Computed values

Calculations on KZnVO₄ (potassium zinc vanadium oxide) (space group I4̄) with r²SCAN yield a static relative permittivity of 7.1.
With phonons alone in PBEsol, at 300 K, we obtain for intermetallic Ni₂Ga₃ (space group P3̄m1) an electron mean free path at room temperature of 19.0 nm.
Calculations on Rb₆OSe₂ (space group Fm3̄m) with HSE06+D3 yield an average volume per atom of 30.3 Å³/atom.
With r²SCAN, we obtain for RaWO₄ (radium tungsten oxide) (space group I4₁/a) a mass per unit volume of 7.29 g cm⁻³, a signed distance to the hull of all other phases (positive above) of -83 meV per atom and a cohesive energy Ec of 6.29 eV atom⁻¹.